Q: What does r2SCAN+rVV10 give for ZrO5C2 in R-3m?
A: The E_form is -2.04 eV/atom.

Q: What does r2SCAN give for GdCu3O3 in P2/c?
A: The E_form is -1.61 eV/atom.